Calculated properties

Calculations on the hydrogen–vacancy complex (H_{i}–Vac_{O}) in theta-alumina (charge -1, at a 3-fold site of O, Cs symmetry) with RPBE at r²SCAN's lattice yield a mean H–Al distance (defect H to 2 Al neighbours) of 1.598 Å.
Calculations on the hydrogen–scandium complex (H_{i}–Sc_{Al}) in w-aluminum nitride (charge -1, Cs symmetry) with r2SCAN yield a mean H–Al distance (defect H to 2 Al neighbours) of 1.775 Å and a net μ_spin of 0 μ_B.